Simulation summary

wurtzite aluminum nitride [P6₃mc], (C(N)–B(Al)) defect complex by PBE0 (remark: B_Al–C_N(+5) has rearranged away from the named sites; B_Al–C_N(+5) may not be converged; B_Al–C_N(+3) has rearranged away from the named sites) -> (5+/3+) defect level above the top of the valence band 0.87 eV
beta-gallium oxide, (Oᵢ–Al(Ga)) defect complex by r2SCAN -> (+/0) defect level above the top of the valence band 0.63 eV, (0/2-) defect level above the top of the valence band 2.31 eV